First-principles data

According to MS1, Cu3Ti2Ca [No. 123] (in the CaTi2Ir3 lattice) has a magnetization M of 0.27 μB per atom.

At the LDA level, GaSBr [No. 12] (remark: doubtful: it includes the strain energy of another functional's geometry) shows a formation energy of -0.89 eV per atom.

At the LDA level, Mg2CdZnTe4 [Pmm2] shows a cell volume per atom of 31.6 Å3/atom.

At the HSE06 level, BaCu2In [R-3m] shows an elastic stiffness coefficient c13 of 14.57 GPa, an elastic stiffness coefficient c33 of 62.48 GPa, an elastic stiffness coefficient c44 of 9.74 GPa, a Poisson's ratio (Hill) of 0.309, an isotropic aggregate VP of 3.330 km/s and a S-wave velocity of the polycrystalline material of 1.749 km/s.

According to r²SCAN-L, AgSi [No. 11] (in the MgSi lattice) has a computed band gap of 0.00 eV.

According to LDA, W2RuPt [P4/mmm] has a θD from the mean sound velocity of 429.8 K.

At the PET-OMAD-S (machine-learned potential) level, Ag3CaSi2 [No. 65] shows an incompressibility of 86 GPa.

According to rVV10, Sn2HfSe6 [No. 12] (remark: without LO-TO splitting) has a highest optical phonon frequency at Γ of 216 cm^-1.

According to BEEF-vdW, Zr3SSe3Te2 [No. 156] has a formation energy of -1.22 eV per atom.

According to HSE06, InSnRbBr4Cl2 [No. 5] has a cell volume per atom of 38.1 Å3/atom.

At the PBEsol level, ordered Ge0.125Si0.875 [No. 115] (biaxially strained by +3% in the (001) plane) (remark: without LO-TO splitting) shows a highest optical phonon frequency at Γ of 472 cm^-1.

At the r2SCAN level, IrSrAs [No. 194] shows a DOS within ~0.2 eV of EF of 0.763 states/eV per atom, a Drude ħω_p (rms average over x, y and z) of 5.080 eV, an ab-plane unscreened plasma frequency of 6.088 eV, a free-carrier plasma energy in the c direction of 1.809 eV, a directionally averaged resistivity–mean free path product of 11.88 10⁻¹⁶ Ω m² and a product of resistivity and electron mean free path in the ab plane of 8.479 10⁻¹⁶ Ω m².

At the r2SCAN level, VNbS5 [No. 11] (remark: doubtful: it includes the strain energy of another functional's geometry) shows a formation energy of -0.77 eV per atom.

According to PBEsol, 10H-ZnS (biaxially strained by -1.6% in the (0001) plane) has a lowest ω_opt(Γ) (< 0 if imaginary) of 26.94 cm^-1, an average high-frequency dielectric constant of 6.091, a static refractive index n(0) averaged over directions of 2.468 and a signed birefringence (nε − nω) of 0.036. Experimentally, unstrained ZnS (phase not stated) has an electronic permittivity of 5.1. Experimentally, unstrained ZnS (wurtzite, P63mc) has a size of the birefringence of 0.004 (single crystal, at 1400 nm). Experimentally, unstrained ZnS (zincblende, F-43m) has a refractive index of 2.26 (at 3000 nm).

According to PBEsol, MgZn2Se3 [I-4m2] has a static relative permittivity of 9.2.

At the r2SCAN level, GaInAsSb [P3m1] shows a lowest ω_opt(Γ) (< 0 if imaginary) of 27.45 cm^-1.